Simulation summary

Formula, Symmetry, measured, Method, Theoretical band gap [eV]
copper(I) iodide, Cmcm, "CuI (sphalerite, F-43m): band gap 2.95 eV (298 K, direct)", hybrid DFT (HSE06), 2.94
Pd3NaAsP5, C2/c, -, DFT (PBEsol), 0.50
ZrSc3N3, I-43m, -, hybrid DFT (HSE06), 0.00
AlMgCaPN4, P31, -, hybrid DFT (HSE06), 4.53
Bi3Sb2Br5F10, C2/m, -, hybrid DFT (HSE06), 4.36
cubic lead zirconate, -, -, an optimally tuned hybrid with spin-orbit coupling, 3.26
TaZrC, F-43m, -, DFT (r2SCAN), 0.00
Ag4PbMg13In2Te20, I-4, -, r2SCANh, 1.03
europium molybdate, C2/c, -, DFT (r2SCAN), 0.57
Ge17Se2, P-4m2, -, hybrid DFT (HSE06), 0.12
HgLi2GeSe4, Pna21, "HgLi2GeSe4 (orthorhombic, Pmn21): band gap 2.27 eV", r2SCAN+rVV10, 1.75
ReSb5O28S4, R3, -, hybrid DFT (HSE06), 1.45